DFT results

r2SCAN run on Y atom dissolved interstitially in amorphous Ir45Ta55, optimized from starting points in the largest free-volume pockets, avg. over sites (remark: a learned potential made the glass) finished: Bader charge of Y (at rest) = 1.57 e, Bader volume of Y (at rest) = 13.8 Å³, magnetic moment of Y (at rest) = 0 μB, distance from Y to its nearest atom (at rest) = 2.77 Å